Within PBEsol on HSE06 geometries, the (W(Hf)–Si(Hf)) defect complex in m-HfO2 (spin-1/2 center with charge +1 and roughly C1 symmetry) is found to have a net spin magnetization summed over all Hf sites of 0.07 electrons, a net spin magnetization summed over all O sites of 0.26 electrons, a net spin magnetization summed over all Si sites of 0.00 electrons and a net spin magnetization summed over all W sites of 0.67 electrons.